Computed values

Compound; Symmetry; Case; Functional; Remark; Theoretical smallest direct gap [eV]; lab value
CsRbI8; Pc; -1% biaxial strain in the (001) plane; revPBE+D3(BJ); -; 1.756; -
rhombohedral Mg2AsBr; R3m; P = 2 GPa; PBEsol; doubtful: the gap is so narrow that the bands may be crossed or inverted; 0.119; -
orthorhombic Cs2SnBr3I3; Fmm2; under +3% shear between [001] and [010]; HSE06@PBE; -; 1.075; unstrained Cs2SnBr3I3 (cubic, Fm-3m): band gap = 1.43 eV
orthorhombic W2MoSi6; C222; +1.2% (100) biaxial strain; HSE06; -; 1.001; -